Calculated properties

* Sn₃CdSe₂Te₂ (R3m): r2SCAN meta-GGA density 6.365 g/cc, average nearest-neighbor distance 3.002 angstrom, unit-cell edge length a 4.341 angstrom, cell length c 42.28 angstrom, average Sn-site bond length (6 nearest neighbors) 3.094 angstrom
* W3Ru4Ti (I4/mmm): r2SCAN meta-GGA density 14.10 g/cc, average nearest-neighbor distance 2.642 angstrom, unit-cell edge length a 4.135 angstrom, cell length c 13.83 angstrom, W-site bond distance averaged over the first neighbor shell 2.854 angstrom
* A15 AuZr₃, -1% (110) biaxial strain: r2SCAN meta-GGA density 9.440 g/cc, average nearest-neighbor distance 2.821 angstrom, minimum distance from Au to its nearest neighbors 3.047 angstrom, largest Au–ligand distance in the first coordination shell 3.113 angstrom, perpendicular strain ε_⊥ along the (110) normal 0.979 %
* NiHg8 (I4/mmm): DFT (PBEsol) density 14.67 g/cc, average nearest-neighbor distance 2.968 angstrom, unit-cell edge length a 9.620 angstrom, cell length c 4.068 angstrom, average Hg-site bond length (12 nearest neighbors) 3.114 angstrom
* Al₃CoPt₂ (P4/mmm): DFT (PBEsol) density 11.06 g/cc, average nearest-neighbor distance 2.562 angstrom, unit-cell edge length a 2.826 angstrom, cell length c 9.969 angstrom, average Pt-site bond length (14 nearest neighbors) 2.817 angstrom
* Ti2MoS2Se4 (P3m1): r²SCAN+rVV10 density 4.923 g/cc, average nearest-neighbor distance 2.511 angstrom, unit-cell edge length a 3.368 angstrom, cell length c 19.63 angstrom, average Ti-site bond length (6 nearest neighbors) 2.539 angstrom
* C₆H₈Bi₈S₈ (C2/m), under an applied pressure of 3 GPa: rVV10 density 6.052 g/cc, average nearest-neighbor distance 1.746 angstrom, Bi-site bond distance averaged over the first neighbor shell 2.251 angstrom
* SnCrSrBaO₆ (F4̄3m), +3% (001) biaxial strain: r2SCAN meta-GGA density 6.177 g/cc, average nearest-neighbor distance 2.138 angstrom, minimum distance from Sn to its nearest neighbors 2.037 angstrom, largest Sn–ligand distance in the first coordination shell 2.099 angstrom, perpendicular strain ε_⊥ along the (001) normal -2.054 %